DFT (PBEsol) gives Ba3Al2TiO8 [Cm] (+1% biaxial strain in the (001) plane, other dimensions held) a mean nearest-neighbour distance of 1.983 Å, a minimum distance from O to its nearest neighbors of 1.765 Å and a maximum first-shell O–neighbour separation r_max of 2.061 Å.
DFT (PBE) gives TiWAl₂Ru₂ [Imm2] (on the lattice of TiWAl2Co2) a mean nearest-neighbour distance of 2.521 Å and an average of the 12 shortest interatomic distances from the Ru site of 2.629 Å.
DFT (PBEsol) gives NaZnAs [P4/nmm] (on the lattice of NaZnSb) a mean nearest-neighbour distance of 2.857 Å and an average of the 4 shortest interatomic distances from the As site of 2.646 Å.
DFT (PBEsol) gives CdZnSeTe [P3m1] (+1.6% uniaxial strain along [11-20], other dimensions held) a mean nearest-neighbour distance of 2.550 Å, a minimum distance from Cd to its nearest neighbors of 2.651 Å and a maximum first-shell Cd–neighbour separation r_max of 2.817 Å.